Simulation summary

* rhombohedral Mg₃Pd₃In (R-3m, rhombohedral): r²SCAN interband ε2 (3 eV) 7.8, interband ε2 (5 eV) 4.5
* tetragonal Zr₄MnFe₃ (P4/mmm, tetragonal): r²SCAN interband ε2 (3 eV) 16, interband ε2 (5 eV) 11
* orthorhombic MnFeAl₂ (Pmmm, orthorhombic): r²SCAN interband ε2 (0.5 eV) 31, interband ε2 (0.75 eV) 38, interband ε2 (1 eV) 23, interband ε2 (1.25 eV) 22, interband ε2 (1.5 eV) 21, interband ε2 (2 eV) 18
* Ti2MnIr (P4/mmm): r²SCAN interband ε2 (3 eV) 27, interband ε2 (5 eV) 15